Ca₅MgGa₂ (space group I4/mcm); DFT (r2SCAN); plasma frequency: 2.66 eV; rms Fermi velocity: 2.91 ×10⁵ m/s; resistivity times mean free path: 22.1 ×10⁻¹⁶ Ω m²; lowest plasma frequency: 2.56 eV; highest plasma frequency: 2.85 eV; resistivity times mean free path along best axis: 20.4 ×10⁻¹⁶ Ω m²
MgRhGe (space group P4/nmm); DFT (r2SCAN); plasma frequency: 4.66 eV; rms Fermi velocity: 5.97 ×10⁵ m/s; resistivity times mean free path: 14.1 ×10⁻¹⁶ Ω m²; lowest plasma frequency: 4.64 eV; highest plasma frequency: 4.67 eV; resistivity times mean free path along best axis: 14.0 ×10⁻¹⁶ Ω m²
Sr₂ZrNbO₆ (space group P4/mmm); DFT (r2SCAN); plasma frequency: 2.68 eV; rms Fermi velocity: 5.36 ×10⁵ m/s; resistivity times mean free path: 37.6 ×10⁻¹⁶ Ω m²; lowest plasma frequency: 0.29 eV; highest plasma frequency: 3.27 eV; resistivity times mean free path along best axis: 25.2 ×10⁻¹⁶ Ω m²
La2NiIrB2N2 (space group P-4m2); DFT (r2SCAN); plasma frequency: 4.14 eV; rms Fermi velocity: 5.79 ×10⁵ m/s; resistivity times mean free path: 17.6 ×10⁻¹⁶ Ω m²; lowest plasma frequency: 3.82 eV; highest plasma frequency: 4.71 eV; resistivity times mean free path along best axis: 14.7 ×10⁻¹⁶ Ω m²
Ca5Pb3 (space group P63/mcm); DFT (r2SCAN); plasma frequency: 1.84 eV; rms Fermi velocity: 2.36 ×10⁵ m/s; resistivity times mean free path: 36.5 ×10⁻¹⁶ Ω m²; lowest plasma frequency: 1.27 eV; highest plasma frequency: 2.63 eV; resistivity times mean free path along best axis: 18.6 ×10⁻¹⁶ Ω m²
Pd₁₄ZnAs (space group Amm2); DFT (r2SCAN); plasma frequency: 3.09 eV; rms Fermi velocity: 2.26 ×10⁵ m/s; resistivity times mean free path: 13.3 ×10⁻¹⁶ Ω m²; lowest plasma frequency: 2.77 eV; highest plasma frequency: 3.31 eV; resistivity times mean free path along best axis: 12.2 ×10⁻¹⁶ Ω m²
Fe2RuGe (space group Pmmm); DFT (r2SCAN); plasma frequency: 3.90 eV; rms Fermi velocity: 4.06 ×10⁵ m/s; resistivity times mean free path: 14.6 ×10⁻¹⁶ Ω m²; lowest plasma frequency: 1.20 eV; highest plasma frequency: 4.99 eV; resistivity times mean free path along best axis: 10.1 ×10⁻¹⁶ Ω m²
Cs₃RbZn₂F₉ (space group P3̄m1); DFT (r2SCAN); plasma frequency: 0.67 eV; rms Fermi velocity: 1.02 ×10⁵ m/s; resistivity times mean free path: 123 ×10⁻¹⁶ Ω m²; lowest plasma frequency: 0.59 eV; highest plasma frequency: 0.70 eV; resistivity times mean free path along best axis: 116 ×10⁻¹⁶ Ω m²